Calculated properties

Calculations on PbGeSn$_{2}$S$_{2}$Se$_{2}$ (space group P4/mmm) (periodic 2/2 multilayer) with DFT-LDA yield a density of 6.459 g/cm³, a mean distance to the nearest neighbour of 2.786 Å, a lattice constant a of 4.065 Å, a lattice constant c of 23.01 Å, a mean distance from Pb to its 6 nearest neighbours of 2.921 Å and a mean distance from Ge to its 6 nearest neighbours of 2.829 Å.